First-principles data

CuHg2AlSe4 (space group I-4), In substituting for Al, 1 in 4
functional: CAM-B3LYP
calculated widest gap near the Fermi level: 3.149 eV
calculated gap between filled and empty levels: 3.149 eV

ZrHf₃S₂Se₆, neutral v_Hf (site 1 of 3) in a sheet, 36-atom cell
functional: HSE06
remark: doubtful: the cell, or its vacuum, may be too small for this result
calculated widest gap near the Fermi level: 1.501 eV

CdZn5O6 (space group C2/m), neutral Cd-on-Zn antisite (site 3 of 3), 24-atom cell
functional: HISS
calculated widest gap near the Fermi level: 3.041 eV
calculated gap between filled and empty levels: 3.041 eV

SnAg₂MgSe₄ (space group No. 121)
functional: RS-DDH
remark: doubtful
calculated widest gap near the Fermi level: 1.003 eV